When YGaAl2N4 (Pmm2) (+3.6% uniaxial strain along [010]) is calculated with MACE-MPA-0+D3(BJ) (machine-learned potential), the lowest optical phonon at the zone centre (negative if imaginary) is 111.4 cm⁻¹. When intermetallic Ti$_4$Rh (#166) is calculated with MACE-MPA-0 (machine-learned potential), the lowest optical phonon at the zone centre (negative if imaginary) is 128.7 cm⁻¹.